First-principles data

r2SCAN+rVV10 with HSE06 band edges gives SrO(100) [Fm-3m] on top of LaOCl(001) [P4/nmm] a valence band offset of the film with respect to the substrate of 3.00 eV and a conduction band offset of the film with respect to the substrate of 2.17 eV.
r2SCAN+rVV10 with HSE06 band edges gives K$_{3}$OI(100) [Pm-3m] on top of CaS(100) [Fm-3m], lattice match 2 a valence band offset of the film with respect to the substrate of 0.262 eV and a conduction band offset of the film with respect to the substrate of -0.778 eV.